Simulation summary

Formula, Space group, System, Functional, Remark, "log₁₀ ceq (dissolved F atoms per host atom, T = 100 °C)", "log₁₀ ceq (dissolved F atoms per host atom, T = 400 °C)", "log₁₀ ceq (dissolved F atoms per host atom, T = 800 °C)"
Os, P6_3/mmc, "F at an interstitial site, at 1 bar F2, assuming no compound formation", RPBE on rescaled r2SCAN geometries, not checked against measurements, -78.2, -45.4, -30.2
Nb, Im-3m, "bound vacancy–fluorine pair, equilibrium vacancies, 1 bar HF + 1 bar H2, compound formation excluded", RPBE on rescaled r2SCAN geometries, not checked against measurements, -33.0, -19.8, -13.7